First-principles data

| compound | system | functional | minimum H-Ga bond distance at the defect in the 64-site cell with one k-point [Å] |
|---|---|---|---|
| GaSb | H_i-Ga_Sb pair, net charge -1, Cs with pseudo-C3v symmetry | PBEsol at r2SCAN's lattice | 1.642 |